AlBe₂Ir (Fm3̄m, cubic) by r2SCAN meta-GGA => fraction of incident solar radiation absorbed by a flat surface 30 %, plasmonic quality factor −ε1/ε2 at 633 nm 1.68, R(633 nm) 74 %, daylight transmittance at a film thickness of 10 nm 55 %, reflectance contrast between polarisations at 633 nm 0 points, ratio of the second-largest to the largest principal plasma energy 1
δ-Al₃Pd₂ (P3̄m1, trigonal) by r2SCAN meta-GGA => fraction of incident solar radiation absorbed by a flat surface 43 %, plasmonic quality factor −ε1/ε2 at 633 nm 0.06, R(633 nm) 54 %, daylight transmittance at a film thickness of 10 nm 32 %
ordered Ba₀.₅Sr₀.₅Sn₃ (P6̄m2, hexagonal) by r2SCAN meta-GGA => fraction of incident solar radiation absorbed by a flat surface 37 %, plasmonic quality factor −ε1/ε2 at 633 nm 0.01, R(633 nm) 64 %, daylight transmittance at a film thickness of 10 nm 19 %
Bi₂Te (P3̄m1, trigonal), wavelength: 250, thickness: 10 by DFT (PBEsol) => fraction of incident solar radiation absorbed by a flat surface 24 %, daylight transmittance at a film thickness of 10 nm 12 %, width of the photon-energy range with indefinite permittivity 0.00 eV, reflectance contrast between polarisations at 250 nm 14 points
Zr₂S (P3̄m1, trigonal) by r²SCAN+rVV10 => fraction of incident solar radiation absorbed by a flat surface 45 %, plasmonic quality factor −ε1/ε2 at 633 nm 0.00, R(633 nm) 49 %, daylight transmittance at a film thickness of 10 nm 24 %, reflectance contrast between polarisations at 633 nm 4 points, ratio of the second-largest to the largest principal plasma energy 0.67
YSb2Te (Cmcm) by r2SCAN meta-GGA => fraction of incident solar radiation absorbed by a flat surface 47 %, plasmonic quality factor −ε1/ε2 at 633 nm 0.00, R(633 nm) 55 %, daylight transmittance at a film thickness of 10 nm 26 %, reflectance contrast between polarisations at 633 nm 30 points, mean interband contribution to Im ε between 800 and 2500 nm 16.8
zvyagintsevite (PbPd₃) by r2SCAN meta-GGA => fraction of incident solar radiation absorbed by a flat surface 34 %, plasmonic quality factor −ε1/ε2 at 633 nm 0.43, R(633 nm) 71 %, daylight transmittance at a film thickness of 10 nm 14 %, reflectance contrast between polarisations at 633 nm 0 points, ratio of the second-largest to the largest principal plasma energy 1
TlNi2Se2 (I4/mmm) by r2SCAN meta-GGA => fraction of incident solar radiation absorbed by a flat surface 58 %, daylight transmittance at a film thickness of 200 nm 0.0 %
Ba4Ti5P2O9 (P4/mmm) by r2SCAN meta-GGA => fraction of incident solar radiation absorbed by a flat surface 72 %, daylight transmittance at a film thickness of 200 nm 6 %, ratio of the second-largest to the largest principal plasma energy 1, R(555 nm) 18 %, plasmonic quality factor −ε1/ε2 at 555 nm 0.00, reflectance contrast between polarisations at 555 nm 0 points
CsCl-type CaPd (Pm-3m) by r2SCAN meta-GGA => fraction of incident solar radiation absorbed by a flat surface 31 %, plasmonic quality factor −ε1/ε2 at 800 nm 1.36, R(800 nm) 78 %, daylight transmittance at a film thickness of 10 nm 50 %, reflectance contrast between polarisations at 800 nm 0 points, ratio of the second-largest to the largest principal plasma energy 1
TlLiC₄ (Immm, orthorhombic) by r²SCAN+rVV10 => fraction of incident solar radiation absorbed by a flat surface 38 %, plasmonic quality factor −ε1/ε2 at 633 nm 3.61, R(633 nm) 64 %, reflectance contrast between polarisations at 633 nm 80 points
Ga₂PdLi (Fm3̄m, cubic) by r2SCAN meta-GGA => fraction of incident solar radiation absorbed by a flat surface 32 %, plasmonic quality factor −ε1/ε2 at 633 nm 0.15, R(633 nm) 52 %, daylight transmittance at a film thickness of 10 nm 24 %, reflectance contrast between polarisations at 633 nm 0 points, ratio of the second-largest to the largest principal plasma energy 1
Ni₂BaP₂ (I4/mmm, tetragonal) by r²SCAN+rVV10 => fraction of incident solar radiation absorbed by a flat surface 46 %, plasmonic quality factor −ε1/ε2 at 633 nm 0.15, R(633 nm) 39 %, daylight transmittance at a film thickness of 10 nm 53 %, reflectance contrast between polarisations at 633 nm 16 points, ratio of the second-largest to the largest principal plasma energy 1
Ag16O5 (P-42m) by r2SCAN meta-GGA => fraction of incident solar radiation absorbed by a flat surface 59 %, daylight transmittance at a film thickness of 200 nm 0.0 %, ratio of the second-largest to the largest principal plasma energy 1, R(555 nm) 36 %, plasmonic quality factor −ε1/ε2 at 555 nm 0.00, reflectance contrast between polarisations at 555 nm 33 points
Ni₂LuCaAs₂ (P6₃/mmc, hexagonal) by r2SCAN meta-GGA => fraction of incident solar radiation absorbed by a flat surface 53 %, plasmonic quality factor −ε1/ε2 at 633 nm 0.00, R(633 nm) 40 %, daylight transmittance at a film thickness of 10 nm 37 %, reflectance contrast between polarisations at 633 nm 2 points, mean interband contribution to Im ε between 800 and 2500 nm 21.6
Co₂KAs₂ (I4/mmm, tetragonal) by r2SCAN meta-GGA => fraction of incident solar radiation absorbed by a flat surface 57 %, plasmonic quality factor −ε1/ε2 at 633 nm 0.17, R(633 nm) 53 %
InMgLi (Pnma, orthorhombic) by r2SCAN meta-GGA => fraction of incident solar radiation absorbed by a flat surface 31 %, plasmonic quality factor −ε1/ε2 at 350 nm 1.85, R(350 nm) 78 %, daylight transmittance at a film thickness of 10 nm 11 %, reflectance contrast between polarisations at 350 nm 6 points
Zn₁₇Y₂ (R3̄m, rhombohedral) by r2SCAN meta-GGA => fraction of incident solar radiation absorbed by a flat surface 35 %, plasmonic quality factor −ε1/ε2 at 350 nm 0.81, R(350 nm) 67 %, daylight transmittance at a film thickness of 10 nm 14 %, reflectance contrast between polarisations at 350 nm 0 points, ratio of the second-largest to the largest principal plasma energy 0.95
hexagonal Pd₂As by r2SCAN meta-GGA => fraction of incident solar radiation absorbed by a flat surface 41 %, plasmonic quality factor −ε1/ε2 at 532 nm 0.31, R(532 nm) 56 %, daylight transmittance at a film thickness of 10 nm 25 %, reflectance contrast between polarisations at 532 nm 13 points
BaIn2Se (P4/mmm) by r²SCAN+rVV10 => fraction of incident solar radiation absorbed by a flat surface 33 %, plasmonic quality factor −ε1/ε2 at 633 nm 0.97, R(633 nm) 71 %, daylight transmittance at a film thickness of 10 nm 49 %, reflectance contrast between polarisations at 633 nm 28 points
NbPbS₂ (P6₃/mmc, hexagonal) by r2SCAN meta-GGA => fraction of incident solar radiation absorbed by a flat surface 52 %, plasmonic quality factor −ε1/ε2 at 633 nm 0.00, R(633 nm) 37 %, daylight transmittance at a film thickness of 10 nm 39 %
PdMg₃ (P6₃/mmc, hexagonal) by r2SCAN meta-GGA => fraction of incident solar radiation absorbed by a flat surface 23 %, plasmonic quality factor −ε1/ε2 at 532 nm 0.91, R(532 nm) 63 %, daylight transmittance at a film thickness of 10 nm 38 %
AlGaCa (Pnma, orthorhombic) by r2SCAN meta-GGA => fraction of incident solar radiation absorbed by a flat surface 43 %, plasmonic quality factor −ε1/ε2 at 300 nm 1.06, R(300 nm) 66 %, daylight transmittance at a film thickness of 10 nm 14 %
NbPbSe₂ (P6̄m2, hexagonal) by r2SCAN meta-GGA => fraction of incident solar radiation absorbed by a flat surface 53 %, plasmonic quality factor −ε1/ε2 at 633 nm 0.00, R(633 nm) 39 %